| Compound | Symmetry | System | Method | Result |
|---|---|---|---|---|
| D022 TaNi3 | - | - | SCAN | density of states within about 0.2 eV of the Fermi level 0.358 states/eV per atom; mean Fermi velocity 4.573 10⁵ m/s |
| orthorhombic RbAu2SbSe4 | I222 | at 1.5 gigapascals | hybrid DFT (HSE06) | theoretical band gap 1.42 eV |
| trigonal NaInSe2 | P-3m1 | ε_biax = -1% in the (0001) plane | DFT-LDA | energy relative to the unstrained cell 1.938 meV/atom; mean in-plane stress, positive in tension -1.221 GPa |
| cubic TaCr2Mn | F-43m | ε_biax = -1.2% in the (111) plane | DFT (r2SCAN) | volume 12.6 Å³/atom |